Computed values

Compound, System, Method, Remark, Transition level above valence band of amorphous Al2O3 (-1/-2) [eV], Transition level below conduction band of amorphous Al2O3 (-1/-2) [eV], Transition level above valence band of amorphous SiO2 (-1/-2) [eV], Transition level below conduction band of amorphous SiO2 (-1/-2) [eV]
O_i near the a-Al2O3/a-SiO2 interface, "amorphous Al2O3 layer, 2.0 Å away from interface 1, bonded to 3 aluminum atom(s) when the charge is +2 and 4 when it is -2", hybrid DFT (HSE06), one site in one model; a metastable level; the glass itself may hold the carrier; includes a wider rearrangement of the stack; not converged with the cell's size; an unsure charge correction; this method missed its lab check, 0.76, 4.68, 1.28, 6.19